Simulation summary

DFT (PBE) run on tetragonal potassium lead tin bromide (K2PbSnBr6) (P4/mmm), P = 0.5 GPa finished: hole effective mass (harmonic mean over directions) = 0.097 m₀
DFT (PBE) run on rhombohedral CdCs2O6Se2 (R-3m), (10-10) in-plane biaxial strain of +1.5%, no out-of-plane cell relaxation (remark: doubtful) finished: hole effective mass (harmonic mean over directions) = 5.919 m₀
r2SCAN meta-GGA run on WMo3Te8 (Pmm2) (remark: doubtful) finished: hole effective mass (harmonic mean over directions) = 1.360 m₀
r2SCAN meta-GGA run on orthorhombic O2Si (C2221), ε_biax = -4.5% in the (100) plane (remark: doubtful) finished: hole effective mass (harmonic mean over directions) = 2.207 m₀